tetragonal ScPO₄ in I4₁/a by HSE06 => calculated direct gap Eg^dir 6.27 eV
tetragonal CeTh₂O₆ in I4/mmm by HSE06 => calculated direct gap Eg^dir 3.44 eV
tetragonal KICl₄ in I4/mcm by HSE06 => calculated direct gap Eg^dir 3.44 eV
Sr4Sb2O in I4mm by HSE06 => calculated direct gap Eg^dir 1.71 eV
orthorhombic Li₃TlHgTe₃ in Pmm2 by HSE06 => calculated direct gap Eg^dir 1.78 eV
tetragonal NaMgSb in P4/nmm by HSE06 => calculated direct gap Eg^dir 1.73 eV, crystallographic density Dx 3.40 g cm⁻³, formation energy ΔEcp relative to the most competing phases -118 meV/atom
CaGe2S5 in Fd-3m by HSE06 => calculated direct gap Eg^dir 3.14 eV
trigonal KZn₂ReN₄ in P3 by HSE06 => calculated direct gap Eg^dir 2.76 eV